With HSE06, we obtain for silver at the gallium position (AgGa) in GaAl7N8 (Cm, #8) (ordered alloy) a d_min(Ag–N), q = -2 of 2.21 Å and a silver displacement from the lattice site in the -2 charge state of 0.10 Å.